Calculated properties

| crystal | case | method | remark | initial-state O 1s binding-energy shift (relative to its element's mean in the defect-free film) [eV] | initial-state O 1s binding-energy shift (relative to the same atom without the defect) [eV] |
|---|---|---|---|---|---|
| InGaZnO4 (amorphous, low density, 4.75 g/cm³) | O atom (bonded to 2 In and 1 Zn; 2.55 Å from the defect) at interstitial H (charge -1; as H on metal; nearest metals Ga at 1.6 Å, In at 2.6 Å, Zn at 2.7 Å, In at 3.4 Å and Ga at 3.6 Å) | DFT (r2SCAN) | not checked against measurements; a learned potential made the glass; usually not the lowest form at this charge; without the cell's charged background, about 0.2 eV higher per unit of positive charge; with the core hole its sign may differ | -0.39 | -0.15 |